Computed values

DFT (r2SCAN) predicts that ordered TiTa2.5Nb0.5 in I4/mmm, tetragonal has a formation energy of 0.05 eV/atom.
DFT (r2SCAN) gives the palladium zinc phosphide Pd5Zn2P in Pbam, orthorhombic a formation energy of -0.53 eV/atom.
DFT (r2SCAN) predicts that the lithium strontium calcium arsenide Li4Sr2CaAs4 in Immm, orthorhombic has a formation energy of -1.12 eV/atom.
DFT (r2SCAN) gives the zirconium manganese phosphide ZrMn2P2 in I4/mmm, tetragonal a formation energy of -0.78 eV/atom.
DFT (r2SCAN) gives the neodymium yttrium copper oxide NdYCu2O4 in P-3m1, trigonal a formation energy of -2.50 eV/atom.
DFT (r2SCAN) predicts that Cu2GaTeS2 in Cc has a formation energy of -0.44 eV/atom.
r2SCAN+rVV10 gives C4H5N3O2 in P2_1/c, monoclinic a formation energy of -0.29 eV/atom.
r2SCAN+rVV10 predicts that C21H16Cl2O in C2/c, monoclinic has a formation energy of -0.06 eV/atom.
r2SCAN+rVV10 predicts that C4H11N9O8 in P-1, triclinic has a formation energy of -0.42 eV/atom.
r2SCAN+U predicts that LiV3O(PO4)3 in P2_1/m, monoclinic has a formation energy of -2.54 eV/atom.
r2SCAN+rVV10 gives CsAg2Sb in R-3m a formation energy of -0.19 eV/atom.
DFT (r2SCAN) gives FePt2 intermetallic in I4_1/amd, tetragonal a formation energy of -0.31 eV/atom.
DFT (r2SCAN) gives the zinc beryllium chromium sulfide ZnBeCr4S8 in F-43m, cubic a formation energy of -1.08 eV/atom.
DFT (r2SCAN) gives Sc3Hf2TaN6 in C2/m a formation energy of -1.98 eV/atom.
r2SCAN+rVV10 gives the cesium lithium neptunium selenide CsLiNp2Se4 in Cmcm, orthorhombic a formation energy of -1.76 eV/atom.
DFT (r2SCAN) gives the platinum zinc antimonide Pt15Zn4Sb in P4/mmm, tetragonal a formation energy of -0.34 eV/atom.
DFT (r2SCAN) predicts that Ca2Zn3Ga5 intermetallic in P-4m2, tetragonal has a formation energy of -0.39 eV/atom.
r2SCAN+rVV10 predicts that CsCeGeSe4 in P2_1, monoclinic has a formation energy of -1.38 eV/atom.
DFT (r2SCAN) predicts that Sc2MgMn intermetallic in P4/mmm, tetragonal has a formation energy of -0.07 eV/atom.
DFT (r2SCAN) gives Ce6O5N in C2/m, monoclinic a formation energy of -2.88 eV/atom.
r2SCAN+U+rVV10 predicts that RbSr3Cu4Cl12 in R32 has a formation energy of -1.72 eV/atom.
DFT (r2SCAN) gives Co2Ni2Ga in R-3m a formation energy of -0.11 eV/atom.
DFT (r2SCAN) predicts that the scandium gold silicide Sc3Au4Si4 in Immm, orthorhombic has a formation energy of -0.63 eV/atom.
DFT (r2SCAN) predicts that Ba3Rh2Ga4 intermetallic in C2/m, monoclinic has a formation energy of -0.54 eV/atom.